When ZnAuSb in P63mc is calculated with PBEsol+D3(BJ), the near-Fermi-level density of states (DOS, window half-width ≈ 0.2 eV) is 0.387 states/eV per atom. We ran PBEsol+DMFT on CoNi3S4 in P-43m and found that its largest lasting magnetic moment of any d shell in the paramagnetic regime is 0.356 μB, its max. instantaneous d moment is 1.527 μB and its quasiparticle mass enhancement is 1.389.